Si-O bond breaking by H2PO4⁻(aq) in SiO2 modeled as a SiF3-OSi(OH)3 cluster (3 further explicit waters, etchant at 1 mol/L, associative path) was studied in ωB97M-V/C-PCM//B3LYP-D4 (remark: this method missed its lab check; no saddle was found, so a constrained structure stands in for it), where its Gibbs energy of the first transition state relative to the separated reactants (Si-O forms, 25 °C) equals -4.0 kJ/mol. the aqueous cleavage of the Ge-H bond of Ge(SiH3)(OH)2-H (a cluster model of SiGe) by water (3 further explicit waters, in pure water, associative path) was studied in r²SCAN-D4/SMD//B3LYP-D4 (remark: this method missed its lab check; in ωB97M-V/SMD it lies below a neighboring minimum, so is no barrier from that side), where its Gibbs energy of the first transition state relative to the separated reactants (Ge-O forms and 2 H transfers, 25 °C) equals 71.7 kJ/mol. Within LC-ωPBE-D3(BJ)/SMD//B3LYP-D4, the aqueous cleavage of the Ge-Si bond of GeH(SiH3)2-SiH3 (a cluster model of SiGe) by OH⁻ (3 further explicit waters, etchant at 1 mol/L, direct path with no adduct) (remark: this method missed its lab check; no saddle was found, so a constrained structure stands in for it) is found to have a Gibbs energy of the first transition state relative to the separated reactants (Ge-O forms and Ge-Si breaks, 25 °C) of 141.2 kJ/mol. the aqueous oxidation of the In-N bond of InCl2(H2O)-NH2 (a cluster model of InN) by H2O2 (3 further explicit waters, etchant at 1 mol/L, multistep oxidation) was studied in ωB97M-V/SMD//B3LYP-D4 (remark: this method missed its lab check; no saddle was found, so a constrained structure stands in for it; includes the metal's uptake of water; the metal may hold too few waters), where its Gibbs energy of the first transition state relative to the separated reactants (In-O forms, 25 °C) equals 47.0 kJ/mol. the reaction GeH2F-GeH3 + H2O (Ge-Ge cleavage, aqueous, Ge cluster model) (3 further explicit waters, in pure water, associative path) was studied in ωB97M-V/SMD//B3LYP-D4 (remark: this method missed its lab check; in ωB97M-V/SMD it lies below a neighboring minimum, so is no barrier from that side), where its Gibbs energy of the first transition state relative to the separated reactants (Ge-O forms and 2 H transfers, 25 °C) equals 87.9 kJ/mol and its Gibbs energy of the third transition state relative to the separated reactants (H transfer, 25 °C) equals 135.3 kJ/mol. Within ωB97M-V/SMD//B3LYP-D4, the aqueous cleavage of the Ge-H bond of GeH(SiH3)F-H (a cluster model of SiGe) by water (3 further explicit waters, in pure water, associative path) (remark: this method missed its lab check; no saddle was found, so a constrained structure stands in for it) is found to have a Gibbs energy of the first transition state relative to the separated reactants (Ge-O forms, 25 °C) of 22.4 kJ/mol. Ge–Sn bond oxidation in GeF3-SnH3 (GeSn cluster model) by aqueous H2O2 (3 further explicit waters, etchant at 1 mol/L, multistep oxidation) was studied in r²SCAN-D4/SMD//B3LYP-D4 (remark: this method missed its lab check; the vibrations don't confirm a saddle), where its Gibbs energy of the first transition state relative to the separated reactants (Sn-O forms, 25 °C) equals 37.3 kJ/mol. the aqueous cleavage of the Si-F bond of Si(OSiH3)3-F (a cluster model of fluorinated SiO2) by HO2⁻ (keeping its O-O bond) (3 further explicit waters, etchant at 1 mol/L, associative path) was studied in r²SCAN-D4/SMD//B3LYP-D4 (remark: this method missed its lab check; the vibrations don't confirm a saddle), where its Gibbs energy of the first transition state relative to the separated reactants (Si-O forms, 25 °C) equals 25.4 kJ/mol. Within ωB97M-V/SMD//B3LYP-D4, the aqueous cleavage of the Ge-Ge bond of Ge(GeH3)(OH)2-GeH3 (a cluster model of germanium) by water (3 further explicit waters, in pure water, associative path) (remark: this method missed its lab check; in ωB97M-V/SMD it lies below a neighboring minimum, so is no barrier from that side) is found to have a Gibbs energy of the first transition state relative to the separated reactants (Ge-O forms and H transfer, 25 °C) of 100.5 kJ/mol and a Gibbs energy of the third transition state relative to the separated reactants (2 H transfers, 25 °C) of 129.6 kJ/mol. Within LC-ωPBE-D3(BJ)/SMD//B3LYP-D4, hydrolytic cleavage of the silicon–germanium bond of the SiGe model compound SiH2(GeH3)-GeH3 by H2O in an aqueous medium (3 further explicit waters, in pure water, associative path) (remark: this method missed its lab check; in ωB97M-V/SMD it lies below a neighboring minimum, so is no barrier from that side) is found to have a Gibbs energy of the first transition state relative to the separated reactants (Si-O forms and 2 H transfers, 25 °C) of 116.6 kJ/mol. the aqueous cleavage of the Si-O bond of Si(OH)2-O in the ring Si(OH)2O(SiH2O)2 (a cluster model of strained SiO2) by acid hydrolysis with H3O⁺ (3 further explicit waters, etchant at 1 mol/L, associative path) was studied in ωB97M-V/SMD//B3LYP-D4 (remark: this method missed its lab check; in ωB97M-V/SMD it lies below a neighboring minimum, so is no barrier from that side; probably too high, as the hydronium must stay beside the bond), where its Gibbs energy of the first transition state relative to the separated reactants (Si-O forms, 25 °C) equals 69.5 kJ/mol, its Gibbs energy of the second transition state relative to the separated reactants (H transfer, 25 °C) equals 91.0 kJ/mol and its Gibbs energy of the third transition state relative to the separated reactants (Si-O breaks and H transfer, 25 °C) equals 91.1 kJ/mol. Within r²SCAN-D4/SMD//B3LYP-D4, the aqueous-phase reaction of HCl with Si(SiH3)F2-SiH3 (Si cluster model) that breaks the Si-Si bond (3 further explicit waters, etchant at 1 mol/L, its parts already together, associative path) (remark: this method missed its lab check; in ωB97M-V/SMD it lies below a neighboring minimum, so is no barrier from that side) is found to have a Gibbs energy of the first transition state relative to the separated reactants (Si-Cl forms and H transfer, 25 °C) of 21.1 kJ/mol.